Computed values

MACE-MPA-0 (machine-learned potential) gives RuFeTe4 (P2/m) a formation energy of -0.26 eV per atom.

DFT-PBEsol gives PbSnRb2I6 (P4/mmm, tetragonal) a formation energy of -1.07 eV per atom.

DFT-PBEsol predicts that VWN2 (Pmm2, orthorhombic) has a formation energy of -0.91 eV per atom.

DFT-PBE predicts that HgCo4Mn2Ge (R-3m, rhombohedral) has a formation energy of 0.04 eV per atom.

DFT-PBEsol predicts that RuPdGe (P4/nmm) has a formation energy of -0.12 eV per atom.

DFT (r2SCAN) gives NbLiSO (Pmm2, orthorhombic) (remark: doubtful: it includes the strain energy of another functional's geometry) a formation energy of -1.63 eV per atom.

PET-OMAD-S (machine-learned potential) predicts that Hf6CN3 (Pm) has a formation energy of -1.45 eV per atom.

PET-OMat-S (machine-learned potential) gives AlGaNP (Pmm2, orthorhombic) a formation energy of -0.51 eV per atom.